Calculations on RbAgPbF6 (P312) with SevenNet-0 (machine-learned potential) yield a formation energy of -1.97 eV per atom.
Calculations on ScMo5 (Cmmm) with PET-MAD-S 1.6 (machine-learned potential) yield a formation energy of -0.02 eV per atom.
Calculations on CuAlSiO4 (Imma) with r2SCAN yield a formation energy of -2.27 eV per atom.
When AgO (P21/c) is measured, the formation enthalpy is -2.769 kcal/mol (298 K). With MACE-MPA-0 (machine-learned potential), we obtain for silver(II) oxide (P4_2/mmc) a formation energy of -0.23 eV per atom.
With PBEsol, we obtain for Rh6CuNiAl4 (I4/mmm) a formation energy of -0.70 eV per atom.
With HSE06, we obtain for ordered ScSi0.5Ge0.5 (Amm2) a formation energy of -0.89 eV per atom.
With PBEsol+D3(BJ), we obtain for GaSeCl (P21/m) a formation energy of -0.83 eV per atom.
With PBEsol, we obtain for YSbO4 (Cmmm) a formation energy of -2.43 eV per atom.
With r2SCAN, we obtain for CaGeP2 (I-42d) a formation energy of -0.63 eV per atom.
With PBEsol, we obtain for Al3SbS4Se2 (Cm) a formation energy of -0.75 eV per atom.
With r2SCAN+rVV10, we obtain for Ca2H2O2ClBr (P3m1) (remark: doubtful: it includes the strain energy of another functional's geometry) a formation energy of -2.34 eV per atom.
With HSE06, we obtain for ZrSnC2 (P3m1) (remark: doubtful: it includes the strain energy of another functional's geometry) a formation energy of 0.23 eV per atom.